Simulation summary

r²SCAN run on CsCr5Se8 (C2/m), for T = 300 K finished: cubic forces at classical thermal displacements percent of harmonic = 17, four phonon percent of heat carrying phonons scattering = 9, tunnelling percent of conductivity = 4
r²SCAN run on CaIn2O4 (Pnma), at 300 K finished: cubic forces at classical thermal displacements percent of harmonic = 16, four phonon percent of heat carrying phonons scattering = 20, tunnelling percent of conductivity = 15
r²SCAN run on ZrTiO4 (P2/c), for T = 300 K finished: cubic forces at classical thermal displacements percent of harmonic = 13, four phonon percent of heat carrying phonons scattering = 5, tunnelling percent of conductivity = 9
r²SCAN run on SiPN3 (P2_1), for T = 300 K finished: cubic forces at classical thermal displacements percent of harmonic = 11, four phonon percent of heat carrying phonons scattering = 4, tunnelling percent of conductivity = 0.00
r²SCAN run on BaCdAsF (P4/nmm), at 300 K finished: cubic forces at classical thermal displacements percent of harmonic = 23, four phonon percent of heat carrying phonons scattering = 7, tunnelling percent of conductivity = 3
r²SCAN run on fluoride garnet Na3Li3In2F12, for T = 300 K finished: cubic forces at classical thermal displacements percent of harmonic = 25, four phonon percent of heat carrying phonons scattering = 14, tunnelling percent of conductivity = 60
r²SCAN run on Li3AlN2 (Ia-3), at 300 K finished: cubic forces at classical thermal displacements percent of harmonic = 15, four phonon percent of heat carrying phonons scattering = 3, tunnelling percent of conductivity = 13
r²SCAN+U run on BaFe2(P2O7)2 (P-1), for T = 300 K finished: cubic forces at classical thermal displacements percent of harmonic = 13, four phonon percent of heat carrying phonons scattering = 7, tunnelling percent of conductivity = 9
r²SCAN run on ScGa3N4 (Cm), for T = 300 K finished: cubic forces at classical thermal displacements percent of harmonic = 15, four phonon percent of heat carrying phonons scattering = 3, tunnelling percent of conductivity = 0.00
r²SCAN run on Sc2(TeO3)3 (P6_3/m), for T = 300 K finished: cubic forces at classical thermal displacements percent of harmonic = 16, four phonon percent of heat carrying phonons scattering = 22, tunnelling percent of conductivity = 18
r²SCAN run on pyrite-type RuS2 (Pa-3), for T = 600 K finished: cubic forces at classical thermal displacements percent of harmonic = 13, four phonon percent of heat carrying phonons scattering = 5, tunnelling percent of conductivity = 2
r²SCAN+U run on Mg2NiO4 (Imma), at 600 K finished: cubic forces at classical thermal displacements percent of harmonic = 20, four phonon percent of heat carrying phonons scattering = 6, tunnelling percent of conductivity = 5
r²SCAN run on CaTi(BO3)2 (R-3), at 300 K finished: cubic forces at classical thermal displacements percent of harmonic = 14, four phonon percent of heat carrying phonons scattering = 5, tunnelling percent of conductivity = 4
r²SCAN run on AlSbO4 (Cmmm), for T = 600 K finished: cubic forces at classical thermal displacements percent of harmonic = 16, four phonon percent of heat carrying phonons scattering = 6, tunnelling percent of conductivity = 3
r²SCAN run on BaGa4O7 (P63/m), at 600 K finished: cubic forces at classical thermal displacements percent of harmonic = 23, four phonon percent of heat carrying phonons scattering = 11, tunnelling percent of conductivity = 18
r²SCAN+rVV10 run on AgGaSnS4 (I-4), for T = 300 K finished: cubic forces at classical thermal displacements percent of harmonic = 19, four phonon percent of heat carrying phonons scattering = 24, tunnelling percent of conductivity = 2
r²SCAN+U run on ZnCo4O8 (C2/m), for T = 300 K finished: cubic forces at classical thermal displacements percent of harmonic = 14, four phonon percent of heat carrying phonons scattering = 14, tunnelling percent of conductivity = 6
r²SCAN run on Mg5CdS6 (C2/m), at 300 K finished: cubic forces at classical thermal displacements percent of harmonic = 20, four phonon percent of heat carrying phonons scattering = 13
r²SCAN run on LiBaF3 (Pm-3m), at 300 K finished: cubic forces at classical thermal displacements percent of harmonic = 15, four phonon percent of heat carrying phonons scattering = 11, tunnelling percent of conductivity = 10
r²SCAN run on RbCuGaF6 (C2), for T = 300 K finished: cubic forces at classical thermal displacements percent of harmonic = 21, four phonon percent of heat carrying phonons scattering = 16, tunnelling percent of conductivity = 21
r²SCAN run on double perovskite Sr2GdSbO6, for T = 600 K finished: cubic forces at classical thermal displacements percent of harmonic = 20, four phonon percent of heat carrying phonons scattering = 16, tunnelling percent of conductivity = 30
r²SCAN run on HfTiO4 (P-1), for T = 300 K finished: cubic forces at classical thermal displacements percent of harmonic = 13, four phonon percent of heat carrying phonons scattering = 4, tunnelling percent of conductivity = 8
r²SCAN+rVV10 run on Se2S (C2), at 600 K finished: cubic forces at classical thermal displacements percent of harmonic = 28, four phonon percent of heat carrying phonons scattering = 20, tunnelling percent of conductivity = 12
r²SCAN run on diamond cubic Si, for T = 300 K finished: cubic forces at classical thermal displacements percent of harmonic = 14, four phonon percent of heat carrying phonons scattering = 7, tunnelling percent of conductivity = 1